{"formula": "GaSe", "case": "sheet", "xc": "PW91", "remark": "doubtful", "hole mass (harmonic mean over directions) [m_e]": 3.132}
{"formula": "monoclinic ordered In0.5Al0.5Se", "sg": "Cm", "case": "-2% uniaxial strain along [100]", "xc": "GLLB-SC", "hole mass (harmonic mean over directions) [m_e]": 0.414}
{"formula": "triclinic SnGeSi2O8", "sg": "P1", "case": "+1.5% uniaxial strain along [001], other dimensions held", "xc": "DFT (PBEsol)", "remark": "doubtful", "hole mass (harmonic mean over directions) [m_e]": 5.280}
{"formula": "GaAlBN3", "sg": "P3m1", "xc": "DFT (PBE)", "hole mass (harmonic mean over directions) [m_e]": 0.675}
{"formula": "monoclinic Al2TaNbO8", "sg": "Cm", "case": "+0.75% biaxial strain in the (001) plane", "xc": "WC", "remark": "doubtful", "hole mass (harmonic mean over directions) [m_e]": 2.857}
{"formula": "Ti2N2O", "sg": "Imm2", "case": "on the lattice of Ge2N2O", "xc": "DFT (PBEsol)", "hole mass (harmonic mean over directions) [m_e]": 2.136}
{"formula": "MgCO3", "sg": "Pnma", "xc": "DFT (PBE)", "remark": "doubtful", "hole mass (harmonic mean over directions) [m_e]": 4.849}
{"formula": "trigonal Pb2HgI6", "sg": "P3m1", "xc": "DFT (LDA)", "hole mass (harmonic mean over directions) [m_e]": 0.693}
{"formula": "trigonal ordered GaTe0.75Se0.25", "sg": "P3m1", "case": "+1% uniaxial strain along [0001]", "xc": "DFT (r2SCAN)", "hole mass (harmonic mean over directions) [m_e]": 0.278}
{"formula": "monoclinic YScGa2O6", "sg": "P2_1/c", "case": "-3% biaxial strain in the (001) plane", "xc": "DFT (LDA)", "hole mass (harmonic mean over directions) [m_e]": 1.188}
{"formula": "trigonal TiSi3O8", "sg": "P3m1", "case": "+4.5% biaxial strain in the (10-10) plane", "xc": "optB88-vdW", "hole mass (harmonic mean over directions) [m_e]": 1.399}
{"formula": "hexagonal Rb5NaSe3", "sg": "P-62m", "xc": "DFT (PBE)", "remark": "doubtful", "hole mass (harmonic mean over directions) [m_e]": 0.766}